First-principles data

Within DFT-PBEsol, In2Ga5P7 [R3m] is found to have an electron effective mass m* of 0.10 m_e. hexagonal lanthana [P-3m1] was studied in DFT (LDA) (remark: doubtful), where its electron effective mass m* equals 1.39 m_e. O8Ti3Zr [Cm] (-3% (100) biaxial strain, out-of-plane dimension fixed) was studied in DFT-PBE, where its electron effective mass m* equals 1.73 m_e. Within PW91, rutile (titania) (+2.25% shear, axes [100] and [001]) (remark: doubtful) is found to have an electron effective mass m* of 0.84 m_e. When unstrained TiO2 (anatase, I41/amd) is measured, the electron mass is 1 m_e (single crystal). Ba2LaNbO6 [C2/m] (biaxial ε∥ = +0.75%, (010) plane) was studied in DFT (r2SCAN), where its electron effective mass m* equals 0.82 m_e. Ca3O4Zn [Pm-3m] was studied in DFT-PBE, where its electron effective mass m* equals 0.19 m_e. Bi4Se3Te3 [P2/m] was studied in r²SCAN+D3(BJ), where its electron effective mass m* equals 0.12 m_e. AlGaIn6P8 [Pm] was studied in PBE+D3(BJ), where its electron effective mass m* equals 0.12 m_e. Within PBE+D3(BJ), GeO8Si3 [P2/m] (uniaxial [100] strain of -2.4%) is found to have an electron effective mass m* of 0.47 m_e. lithium hafnate [C2/c] was studied in DFT-PBE, where its electron effective mass m* equals 0.72 m_e. Within DFT-PBE, Ge2O6Sn [C2] (biaxial ε∥ = +1.2%, (001) plane) is found to have an electron effective mass m* of 0.42 m_e. Within DFT-PBE, AlGa3N4 [Pm] (biaxial ε∥ = -2%, (001) plane) is found to have an electron effective mass m* of 0.21 m_e. CsH2Rb [P4/mmm] was studied in WC+SOC, where its electron effective mass m* equals 0.38 m_e. BGa2InN4 [P3m1] was studied in LAK, where its electron effective mass m* equals 0.23 m_e. Within PBE+D3(BJ), BiSb3S6 [Cm] is found to have an electron effective mass m* of 0.21 m_e. PZT 50/50 [Pmm2] (space group Pmm2 prior to optimization) was studied in PBEsol+U, where its electron effective mass m* equals 0.31 m_e. GeO8Si2Sn [Cmm2] (-3% (001) biaxial strain, out-of-plane dimension fixed) was studied in LAK, where its electron effective mass m* equals 0.37 m_e. Within WC, defect chalcopyrite HgGa2Se4 [I-4] (-1% biaxial strain in the (110) plane) is found to have an electron effective mass m* of 0.11 m_e. Within r²SCAN+rVV10, Ge3Hf3N8 [P-6] is found to have an electron effective mass m* of 0.32 m_e. Within DFT-PBE, Al3N8Nb3 [R-3m] is found to have an electron effective mass m* of 0.41 m_e. AlGaO4Zn [Imma] (biaxial ε∥ = +0.5%, (001) plane) was studied in DFT-PBEsol, where its electron effective mass m* equals 0.29 m_e. HfO5W [Pmn21] was studied in DFT-PBEsol, where its electron effective mass m* equals 0.67 m_e. Within PBE+D3(BJ), MoS4W [R3m] is found to have an electron effective mass m* of 0.59 m_e. AsBiRb6 [P4/mmm] (at 3 GPa) was studied in DFT-PBEsol, where its electron effective mass m* equals 0.11 m_e.